Simulation summary

mBEEF run on Zn3Zr (No. 194), neutral Zr monovacancy, 24-atom cell, Zn-rich (remark: doubtful: it includes the strain energy of another functional's geometry) finished: formation energy = 0.9 eV
PET-OMat-S (machine-learned potential) run on AlGa4In3Sb8 (No. 6), neutral interstitial In, 32-atom cell, from the pure elements finished: formation energy = 1.8 eV
LDA run on Au3Nb13 (No. 47), neutral C interstitial, 32-atom cell, Nb-rich (remark: doubtful: it includes the strain energy of another functional's geometry) finished: formation energy = 0.5 eV
r²SCAN run on Mg2SnTi (No. 123), neutral N interstitial, 32-atom cell, from the pure elements finished: formation energy = -2.4 eV